First-principles data

Within ωB97X-D3(BJ), an intermediate of the gas-phase ligand exchange Ti(CH3)Cl3 + AlH(CH3)2 → TiHCl3 + Al(CH3)3 (singlet, with both the old and the new bonds) is found to have a d(Ti–C) for the bond broken by the reaction of 2.20 Å, a Mayer bond order of the Ti–C bond broken in the reaction of 0.79, a d(Al–H) for the bond broken by the reaction of 1.66 Å, a Mayer bond order of the Al–H bond broken in the reaction of 0.43, a distance between the Ti and H atoms that become bonded in the reaction of 1.81 Å and a MBO of the Ti–H bond that forms in the reaction of 0.51. the gas-phase insertion Ti(CH3)2Cp2 + SiH2 → Ti(SiH2CH3)(CH3)Cp2 was studied in ωB97X-D3(BJ), where its bond length r(Ti–C) (reactant 1, reacting bond) equals 2.14 Å, its Mayer bond index for the Ti-C bond that reacts in the first reactant equals 1.11 and its Hirshfeld partial charge on the Ti atom of the first reactant equals 0.34 e.